DFT results

A surface W atom (bonded to 10 W, and to C and Al of the adsorbate; 0.1 Å above the adsorbate-free surface's top heavy atom; one of 2 alike) beside intact adsorbed AlMe3 on bare W(110) (coverage 0.88 per nm²) was studied in r2SCAN+rVV10 (remark: at best metastable, as a reacted form is lower), where its lower end of the W–W bond-length range equals 2.73 Å, its d_max(W–W) equals 3.25 Å, its W–C bond length to the adsorbate equals 2.64 Å and its W–Al bond length to the adsorbate equals 2.73 Å.